Calculated properties

When Hf2TiSnC4 (P3m1) is calculated with PBEsol on HSE06 bands + SOC, the directionally averaged electron mobility at room temperature is 128.8 cm²/(V s), the electron mobility in the ab plane at room temperature is 84.59 cm²/(V s) and the 300 K electron mobility along the crystallographic c-axis is 217.3 cm²/(V s).

When Sc3GeTe2 (P-3m1, trigonal) is calculated with DFT-LDA, the density of electronic states g(E) within roughly 0.2 eV on either side of the Fermi level is 0.455 states/eV per atom.